HISS run on Pd4W (space group I4/m) finished: theoretical band gap = 0.00 eV
SCAN run on T′-lanthanum copper oxide, [100], [001] shear strain component = +1.2% finished: theoretical band gap = 0.00 eV
LDA run on Ti3Co3Al2 (space group R32) finished: theoretical band gap = 0.00 eV
OFR2 run on SnB2VO6 (space group R-3) finished: theoretical band gap = 0.28 eV